compound & symmetry & case & theory & remark & surface energy [J/m2] \\
\hline
antifluorite K2PtCl6 (110) surface & - & 10.3 Å film & PET-OMat-S (machine-learned potential) & - & 0.08 \\
cubic CdTe(110) & - & 4.6 Å film & vdW-DF & doubtful: it includes the strain energy of another functional's geometry & 0.24 \\
Pt$_3$Cd(111) & Pm$\bar{3}$m & 4.6 Å film & vdW-DF-C09 & doubtful: it includes the strain energy of another functional's geometry & 1.98 \\
La2YScO6 & Cm & (010) surface, 5.6 Å film & optB88-vdW & doubtful: it includes the strain energy of another functional's geometry & 1.33 \\
Ni$_3$Ga$_4$(001) & C2/m & 4.6 Å film & GGA-PBEsol & - & 1.34 \\
MoRu(110) & Pm$\bar{3}$m & 13.2 Å film & GGA-PBE & doubtful: the cells may differ in a second way, such as a distortion that only some of them made, so their differences needn't come from the stated change & 1.09 \\
delta′-Ti$_2$N(110) & I4$_1$/amd & 4.4 Å film & GGA-PBEsol & - & 3.00 \\
InGa$_5$As$_6$(010) & Cm & 18.2 Å film & GGA-PBEsol & - & 0.68 \\
ordered Ga$_{0.4}$Al$_{0.6}$As(11$\bar{2}$0) & R3m & 8.1 Å film & GGA-PBEsol & doubtful: it includes the strain energy of another functional's geometry & 0.75 \\
antifluorite Mg$_2$Sn(110) & Fm$\bar{3}$m & 7.1 Å film & GGA-PBEsol & - & 0.72 \\
ZrTi$_2$N$_3$(110) & I4/mmm & 6.5 Å film & PET-OMAD-S (machine-learned potential) & - & 1.29 \\
D03 Fe3Ga & Fm-3m & (110) surface, 8.0 Å film & GGA-PBEsol & - & 2.22 \\